First-principles data

PBEsol run on (1 0 0) Pt4Ni3Sn surface in I4/mmm, slab thickness = 9.7 Å finished: net magnetic moment = 0.24 μB/atom
r²SCAN+rVV10 run on CoNiZnGe in F-43m finished: net magnetic moment = 0.35 μB/atom
PBEsol run on MnPd2Al4 in C2/m finished: net magnetic moment = 0.26 μB/atom
PBEsol run on Co4Zn in I4/m, (101) surface, 8.9 Å film finished: net magnetic moment = 1.25 μB/atom
r2SCAN run on Sr4RuO6 in R-3c finished: net magnetic moment = 0.18 μB/atom
r2SCAN run on (0 0 1) Pt2Ni surface in I4/mmm, slab thickness = 22.0 Å finished: net magnetic moment = 0.59 μB/atom
r2SCAN run on Hf2TiGa2 in P4/mbm finished: net magnetic moment = 0.42 μB/atom
HSE06 run on FeCo2Pt, film with its surfaces parallel to the (100) planes, around 7 angstroms thick, outermost iron swapped out for ruthenium finished: net magnetic moment = 1.79 μB/atom
r2SCAN run on (0 0 1) CrRh2 surface in I4_1/amd, slab thickness = 16.9 Å (remark: doubtful) finished: net magnetic moment = 0.65 μB/atom
PBEsol run on (0 1 0) FeCo3Pd3 surface in Imm2, slab thickness = 8.9 Å finished: net magnetic moment = 1.34 μB/atom
r2SCAN run on Co2Pt2Ni3 in P-1 finished: net magnetic moment = 1.00 μB/atom
PBEsol run on (1 1 0) Co2PtAl3 surface in P4/mmm, slab thickness = 7.9 Å finished: net magnetic moment = 0.16 μB/atom
r2SCAN run on Ni4Zn, (110) film, about 12 Å thick ({210} on the underlying cubic axes), with Cu for the outermost Ni finished: net magnetic moment = 0.30 μB/atom
PBEsol run on (1 1 0) Y3Co2Zn surface in P4/mmm, slab thickness = 9.4 Å finished: net magnetic moment = 0.00 μB/atom
HSE06 run on (11-20) FrRuF6 surface in R-3m, slab thickness = 4.1 Å finished: net magnetic moment = 0.38 μB/atom
WC run on (10-10) BaMnP2Se8 surface in P-3, slab thickness = 10.5 Å finished: net magnetic moment = 0.25 μB/atom